At the r²SCAN level, the neutral point defect Ta_Al (site 2 of 2) in Al₂TaNbO₈ (aluminum tantalum niobium oxide) in C2 (24-atom host supercell) shows a net spin magnetisation per cell of 1.998 μ_B and a maximum local spin moment of 0.686 μ_B.
At the r²SCAN level, the Mg-Ga compound MgGa₂ in P6₃/mmc shows an electronic density of states near the Fermi level (within about 0.2 eV) of 0.228 states/eV per atom.
At the r²SCAN level, the neutral point defect V_Co in Ti-Co-Pd compound Ti₄CoPd in P4/mmm (24-atom host supercell) shows an electronic density of states near the Fermi level (within about 0.4 eV) of 0.812 states/eV per atom, a degree of spin polarisation around EF of 2.65 %, a net spin magnetisation per cell of 0.952 μ_B and a maximum local spin moment of 1.321 μ_B.
At the HSE06 level, the point defect Al_Ge (6-fold site) in BaGe₇P₁₂ in R3̄ (1/14 substitution) (remark: doubtful) shows a substitution energy E_sub of -0.50 eV.
According to EAM (force field), Pd3Au4 in Immm has a modulus of rigidity (Hill average) of 35.86 GPa, an E_VRH of 100.7 GPa, a Poisson's ratio (Voigt–Reuss–Hill average) of 0.404, a longitudinal sound speed in the polycrystalline material of 3.688 km/s, an aggregate shear-wave velocity VS of 1.478 km/s and a Debye temperature (elastic) of 197.8 K.
At the HSE06 level, Ba₆FeCoC₈ (barium iron cobalt carbide) in P1̄ (remark: doubtful: it includes the strain energy of another functional's geometry) shows a ΔE_mix vs. C2/m Ba₃CoC₄ and C2/m Ba₃FeC₄ of -22.45 meV per atom.
At the PBEsol level, the (010) face of Pd₂Ni₃GeSi₃ in Amm2 (5.4 Å thick layer) shows a mean NN distance of 2.349 Å, a separation of the film's two opposite outermost atomic planes of 4.010 Å and a minimum distance between any two atoms of 2.287 Å.
At the SG4 level, Sc₂LiAgHf₂Se₈ in Imm2 shows an effective mass of electrons of 0.35 m0.
At the PBEsol level, the (010) face of Zr-Ir-Al compound ZrIr₆Al₅ in Cmmm (18.8 Å thick layer) shows a calculated band gap Eg of 0.00 eV.
According to BEEF-vdW, a two-dimensional (2D) nanosheet of TiSnTaS₆ (titanium tin tantalum sulfide) in Cm (number of layers: 2) has a WF of 5.88 eV.
According to PET-OMat-S (machine-learned potential), a neutral Ti vacancy (site 1 of 2) in Ti3ZnO in Cmcm (30-atom cell, from the pure elements) has an E_f of 2.09 eV.
At the r²SCAN level, cubic Laves phase YbAl₂ (remark: doubtful) shows an electronic density of states near the Fermi level (within about 0.4 eV) of 3.256 states/eV per atom.
According to PBEsol, the point defect Ni_Si in CoAl₆Si₂ (cobalt aluminum silicide) in P31m (1/12 substitution) has an electronic density of states near the Fermi level (within about 0.4 eV) of 0.273 states/eV per atom.
According to HISS, the (100) surface of Np2Rh2In in P4/mbm (3.7 Å film) has a WF of 2.96 eV.
At the r²SCAN level, AuAgIn2Te4 in Fmm2 shows a calculated band gap Eg of 0.00 eV.
According to WC, the (001) surface of MnSbTe in P21/c (5.9 Å film) has a net spin moment of 0.83 μ_B/atom.